First-principles data

Crystal; Case; Theory; Remark; Dissociation energy D_0 [eV]
gas-phase dissociation Si(GeH3)(NMe2)3⁺ → Si(NMe2)3⁺ + GeH3; -; ωB97M-V//ωB97X-D3(BJ); not checked against measurements; 0.61
gas-phase dissociation Mo(CO)5(py)⁺ → Mo(CO)4(py) + CO⁺; py: pyridine; ωB97M-V//ωB97X-D3(BJ); "not checked against measurements; far from the other functionals"; 8.84